Calculated properties

## Zr₂Co₂Al (space group Immm, orthorhombic), (100) facet, 6.0 Å thick
EAM (force field) results
surface energy: 1.55 J m⁻²

## AuAgSb (space group F4̄3m, cubic), (110) facet, 9.1 Å thick
HSEsol results
calculated band gap: 0.00 eV